DFT results

Crystal  Symmetry  Case  Method  Remark  Result
niobium dicarbide  #191  -  PBEsol+DMFT  -  max. long-lived d moment (PM state) 0.084 Bohr magnetons; largest instantaneous d-electron local moment 1.634 Bohr magnetons; quasiparticle mass renormalization 1.048
Mo3Se2Te4  #156  -  PBEsol+DMFT  -  max. long-lived d moment (PM state) 0.074 Bohr magnetons; largest instantaneous d-electron local moment 1.779 Bohr magnetons
BaFeGeO6  #149  -  PBEsol+DMFT  -  max. long-lived d moment (PM state) 2.223 Bohr magnetons; largest instantaneous d-electron local moment 2.697 Bohr magnetons
VZrS2Se2  #12  -  PBEsol+DMFT  -  max. long-lived d moment (PM state) 0.969 Bohr magnetons; largest instantaneous d-electron local moment 1.964 Bohr magnetons; quasiparticle mass renormalization 1.786
SnVS3Se  #6  -  PBEsol+DMFT  -  max. long-lived d moment (PM state) 0.911 Bohr magnetons; largest instantaneous d-electron local moment 1.931 Bohr magnetons; quasiparticle mass renormalization 1.764
Y2Co5As2  #123  using the Y2Co5P2 cell parameters  PBEsol+DMFT  -  max. long-lived d moment (PM state) 0.562 Bohr magnetons; largest instantaneous d-electron local moment 1.480 Bohr magnetons; quasiparticle mass renormalization 1.698
TaNb2S3Se3  #8  -  PBEsol+DMFT  -  max. long-lived d moment (PM state) 0.245 Bohr magnetons; largest instantaneous d-electron local moment 1.705 Bohr magnetons; quasiparticle mass renormalization 1.122
CrPt4PdP  #123  -  PBEsol+DMFT  -  max. long-lived d moment (PM state) 3.882 Bohr magnetons; largest instantaneous d-electron local moment 4.049 Bohr magnetons
Fe7Al  #139  +3.6% isotropic strain within the (001) plane  PBEsol+DMFT  -  max. long-lived d moment (PM state) 2.163 Bohr magnetons; largest instantaneous d-electron local moment 2.521 Bohr magnetons
Cr2Ga2S5  #194  -  PBEsol+DMFT  -  max. long-lived d moment (PM state) 3.887 Bohr magnetons; largest instantaneous d-electron local moment 4.025 Bohr magnetons
MnCoP2  #123  pressurized to 6 GPa  PBEsol+DMFT  -  max. long-lived d moment (PM state) 0.457 Bohr magnetons; largest instantaneous d-electron local moment 1.908 Bohr magnetons; quasiparticle mass renormalization 1.429
Co3Ru3Al5Ge  #35  -  PBEsol+DMFT  -  max. long-lived d moment (PM state) 0.161 Bohr magnetons; largest instantaneous d-electron local moment 1.377 Bohr magnetons; quasiparticle mass renormalization 1.276
Zr4HfTaMo2C8  #12  -1% isotropic strain within the (001) plane  PBEsol+DMFT  -  max. long-lived d moment (PM state) 0.122 Bohr magnetons; largest instantaneous d-electron local moment 1.739 Bohr magnetons; quasiparticle mass renormalization 1.060
Ta2W3Co4  P-3m1  -  PBEsol+DMFT  -  max. long-lived d moment (PM state) 0.862 Bohr magnetons; largest instantaneous d-electron local moment 1.617 Bohr magnetons; quasiparticle mass renormalization 2.005
FeRhPdGa  #216  -  PBEsol+DMFT  -  max. long-lived d moment (PM state) 2.855 Bohr magnetons; largest instantaneous d-electron local moment 2.980 Bohr magnetons
FeCo2Ge  #123  -  PBEsol+DMFT  -  max. long-lived d moment (PM state) 2.454 Bohr magnetons; largest instantaneous d-electron local moment 2.677 Bohr magnetons
TiWNiAl5  #3  -  PBEsol+DMFT  -  max. long-lived d moment (PM state) 0.195 Bohr magnetons; largest instantaneous d-electron local moment 1.656 Bohr magnetons; quasiparticle mass renormalization 1.179
LaY2Co2B2O3  #139  +1% biaxial (001) strain at constant perpendicular cell length  PBEsol+DMFT  -  max. long-lived d moment (PM state) 0.078 Bohr magnetons; largest instantaneous d-electron local moment 1.344 Bohr magnetons; quasiparticle mass renormalization 1.108
MgCuZn2O4  #121  -  PBEsol+DMFT  -  max. long-lived d moment (PM state) 0.946 Bohr magnetons; largest instantaneous d-electron local moment 0.977 Bohr magnetons
SrOsFeS6  #162  -  PBEsol+DMFT  doubtful: the cells may differ in a second way, such as a distortion that only some of them made, so their differences needn't come from the stated change  max. long-lived d moment (PM state) 0.605 Bohr magnetons; largest instantaneous d-electron local moment 1.790 Bohr magnetons
VTe2  R3m  at 0.5 GPa  PBEsol+DMFT  -  max. long-lived d moment (PM state) 0.791 Bohr magnetons; largest instantaneous d-electron local moment 2.018 Bohr magnetons; quasiparticle mass renormalization 1.804
CsCl-type cobalt monosilicide  #221  -4.5% isotropic strain within the (001) plane  PBEsol+DMFT  -  max. long-lived d moment (PM state) 0.228 Bohr magnetons; largest instantaneous d-electron local moment 1.310 Bohr magnetons; quasiparticle mass renormalization 1.442
spinel trinickel tetraselenide  -  +1.5% biaxial (001) strain at constant perpendicular cell length  PBEsol+DMFT  -  max. long-lived d moment (PM state) 0.130 Bohr magnetons; largest instantaneous d-electron local moment 1.098 Bohr magnetons; quasiparticle mass renormalization 1.315
VTaMoIr  #216  -  PBEsol+DMFT  -  max. long-lived d moment (PM state) 0.364 Bohr magnetons; largest instantaneous d-electron local moment 1.893 Bohr magnetons; quasiparticle mass renormalization 1.212